Simulation summary

beta-Pb3(PO4)2 / r²SCAN+rVV10 shifted to the HSE06 gap / photon energy at which the direct absorption coefficient reaches 1 μm⁻¹ 4.79 eV / theoretical offset of the absorption onset above the band gap 0.19 eV / photon energy at which the direct absorption coefficient reaches 10 μm⁻¹ 5.54 eV / coefficient of direct absorption for 589 nm light 0.00 per μm / maximum theoretical PV efficiency for a 0.5-micrometer-thick absorber (direct absorption only) 0.0 %
monoclinic Br1 H1 K1 in C2/m / r²SCAN+rVV10 shifted to the HSE06 gap / photon energy at which the direct absorption coefficient reaches 1 μm⁻¹ 6.21 eV / theoretical offset of the absorption onset above the band gap 0.01 eV / photon energy at which the direct absorption coefficient reaches 10 μm⁻¹ 6.45 eV / coefficient of direct absorption for 589 nm light 0.00 per μm / maximum theoretical PV efficiency for a 0.5-micrometer-thick absorber (direct absorption only) 0.0 %
Mg2InVN4 in Pmn21 / r²SCAN shifted to the HSE06 gap / photon energy at which the direct absorption coefficient reaches 1 μm⁻¹ 3.74 eV / theoretical offset of the absorption onset above the band gap 0.22 eV / photon energy at which the direct absorption coefficient reaches 10 μm⁻¹ 3.90 eV / coefficient of direct absorption for 589 nm light 0.00 per μm / maximum theoretical PV efficiency for a 0.5-micrometer-thick absorber (direct absorption only) 0.5 %
orthorhombic B3 Ba1 Cs1 H12 in P21212 / r²SCAN shifted to the HSE06 gap / photon energy at which the direct absorption coefficient reaches 1 μm⁻¹ 7.37 eV / theoretical offset of the absorption onset above the band gap 0.07 eV / photon energy at which the direct absorption coefficient reaches 10 μm⁻¹ 7.58 eV / coefficient of direct absorption for 589 nm light 0.00 per μm / maximum theoretical PV efficiency for a 0.5-micrometer-thick absorber (direct absorption only) 0.0 %